Formula & Space group & Case & Theory & Lowest q = 0 optical phonon frequency ν_opt (minus sign if imaginary) [cm-1] \\
\hline
B19 PtTi & - & [100]–[010] shear strain: +1.12% & r2SCAN & 70.37 \\
Ga4Al2NSb5 & P3m1 & - & r2SCAN & -110.0 \\